{"formula": "tetragonal ordered Ba₀.₇₅Sr₀.₂₅Mg", "sg": "P4/mmm", "xc": "SevenNet-l3i5 (machine-learned potential)", "lowest ω_opt(Γ) (< 0 if imaginary) [1/cm]": 36.66}
{"formula": "monoclinic Co₅NiSi₆", "sg": "C2/m", "xc": "MACE-MPA-0 (machine-learned potential)", "lowest ω_opt(Γ) (< 0 if imaginary) [1/cm]": 104.8}
{"formula": "MgGdPd4In2", "sg": "R-3m", "xc": "MACE-MPA-0 (machine-learned potential)", "lowest ω_opt(Γ) (< 0 if imaginary) [1/cm]": 57.64}
{"formula": "Ca3ScPt4", "sg": "P4/mmm", "xc": "SevenNet-0 (machine-learned potential)", "lowest ω_opt(Γ) (< 0 if imaginary) [1/cm]": 32.45}
{"formula": "ScAg2SbS4", "sg": "P2/m", "xc": "PBEsol", "lowest ω_opt(Γ) (< 0 if imaginary) [1/cm]": 26.63, "absorption edge at α = 10 μm⁻¹ [eV]": 1.313, "589 nm reflectivity [%]": 46.92, "index of refraction at 589 nm": 4.332, "Im(ñ) at 589 nm": 2.053, "index of refraction at 193 nm": 1.446}
{"formula": "cubic CoNi₃Se₄", "sg": "P4̄3m", "xc": "LDA", "lowest ω_opt(Γ) (< 0 if imaginary) [1/cm]": 89.95}
{"formula": "tetragonal CuGa₂PSe₂", "sg": "I4̄m2", "xc": "PBEsol", "lowest ω_opt(Γ) (< 0 if imaginary) [1/cm]": 60.17, "absorption edge at α = 10 μm⁻¹ [eV]": 1.554, "589 nm reflectivity [%]": 31.81, "index of refraction at 589 nm": 3.398, "Im(ñ) at 589 nm": 0.767, "index of refraction at 193 nm": 1.905}
{"formula": "trigonal Au₅Cu₄Bi", "sg": "P3m1", "xc": "PET-OMAD-S (machine-learned potential)", "lowest ω_opt(Γ) (< 0 if imaginary) [1/cm]": 33.82}
{"formula": "trigonal Na₂Ta₂Se₃S", "sg": "P3m1", "xc": "PET-OMat-S (machine-learned potential)", "lowest ω_opt(Γ) (< 0 if imaginary) [1/cm]": 34.19}
{"formula": "trigonal InGaAlP₃", "sg": "P3m1", "case": "on the lattice of InGaAlAs3", "xc": "r2SCAN", "lowest ω_opt(Γ) (< 0 if imaginary) [1/cm]": 70.90}
{"formula": "tetragonal MgCo₂Sn", "sg": "P4/mmm", "xc": "MACE-MPA-0 (machine-learned potential)", "lowest ω_opt(Γ) (< 0 if imaginary) [1/cm]": 122.8}
{"formula": "monoclinic SnVS₃Se", "sg": "Pm", "xc": "rVV10", "lowest ω_opt(Γ) (< 0 if imaginary) [1/cm]": -101.0}
{"formula": "cubic PdAgZnCd", "sg": "F4̄3m", "xc": "PET-OMat-S (machine-learned potential)", "lowest ω_opt(Γ) (< 0 if imaginary) [1/cm]": 94.04}
{"formula": "tetragonal RbMg₄Bi₃", "sg": "P4/mmm", "xc": "SevenNet-l3i5 (machine-learned potential)", "lowest ω_opt(Γ) (< 0 if imaginary) [1/cm]": 25.00}
{"formula": "UNi5", "sg": "F-43m", "case": "+3% biaxial strain in the (001) plane, other dimensions held", "xc": "PBEsol", "lowest ω_opt(Γ) (< 0 if imaginary) [1/cm]": 84.90}
{"formula": "tetragonal NiAu₈", "sg": "I4/mmm", "xc": "PET-OMat-S (machine-learned potential)", "lowest ω_opt(Γ) (< 0 if imaginary) [1/cm]": 50.89}
{"formula": "trigonal HfMoSi₃C₅", "sg": "P3m1", "xc": "PET-MAD-S 1.6 (machine-learned potential)", "lowest ω_opt(Γ) (< 0 if imaginary) [1/cm]": 67.94}
{"formula": "hexagonal Zr₃Mo₃Ge₂Si", "sg": "P6̄2m", "xc": "PBEsol", "lowest ω_opt(Γ) (< 0 if imaginary) [1/cm]": 118.8}
{"formula": "triclinic C₁₀H₁₀Cl₂HgN₆O₂", "sg": "P1̄", "case": "at 4.5 GPa", "xc": "rVV10", "lowest ω_opt(Γ) (< 0 if imaginary) [1/cm]": 23.96}
{"formula": "monoclinic CoFe₈Pd₃", "sg": "P2/m", "xc": "EAM (force field)", "lowest ω_opt(Γ) (< 0 if imaginary) [1/cm]": 64.39}
{"formula": "tetragonal MgMoO₄ (magnesium molybdate)", "sg": "I4₁/a", "xc": "r2SCAN", "lowest ω_opt(Γ) (< 0 if imaginary) [1/cm]": 96.54}
{"formula": "orthorhombic Sn₂Hg₆Se₆TeS", "sg": "Imm2", "xc": "PET-OMat-S (machine-learned potential)", "lowest ω_opt(Γ) (< 0 if imaginary) [1/cm]": -57.97}
{"formula": "rhombohedral CaZrN₂", "sg": "R3̄m", "xc": "BEEF-vdW", "lowest ω_opt(Γ) (< 0 if imaginary) [1/cm]": 102.5}
{"formula": "tetragonal CuGaSeS", "sg": "P4̄", "xc": "PET-MAD-S 1.6 (machine-learned potential)", "lowest ω_opt(Γ) (< 0 if imaginary) [1/cm]": 53.67}
{"formula": "La4AsP2Se", "sg": "P2/m", "xc": "MACE-MPA-0 (machine-learned potential)", "lowest ω_opt(Γ) (< 0 if imaginary) [1/cm]": 78.21}
{"formula": "tetragonal TaMnAl₂", "sg": "P4/mmm", "xc": "PBEsol", "lowest ω_opt(Γ) (< 0 if imaginary) [1/cm]": 135.8}
{"formula": "tetragonal Tl₂SbBi", "sg": "P4̄m2", "xc": "PET-OMAD-S (machine-learned potential)", "lowest ω_opt(Γ) (< 0 if imaginary) [1/cm]": 18.29}
{"formula": "trigonal TiNbNi₂Cd₂", "sg": "P3̄m1", "xc": "PET-OMat-S (machine-learned potential)", "lowest ω_opt(Γ) (< 0 if imaginary) [1/cm]": 66.50}
{"formula": "Ir2GeSi", "sg": "P4/nmm", "xc": "PET-OMat-S (machine-learned potential)", "lowest ω_opt(Γ) (< 0 if imaginary) [1/cm]": 37.22}
{"formula": "LiMgCoPb", "sg": "F-43m", "xc": "r2SCAN", "remark": "doubtful", "lowest ω_opt(Γ) (< 0 if imaginary) [1/cm]": -164.3}
{"formula": "orthorhombic C₄H₁₁NO₂Te", "sg": "Pmn2₁", "case": "at 6 GPa", "xc": "r2SCAN+D3(BJ)", "lowest ω_opt(Γ) (< 0 if imaginary) [1/cm]": 69.74}
{"formula": "orthorhombic CBr₃F (fluorotribromomethane)", "sg": "Pnma", "case": "at 4.5 GPa", "xc": "r2SCAN+D3(BJ)", "lowest ω_opt(Γ) (< 0 if imaginary) [1/cm]": 35.58}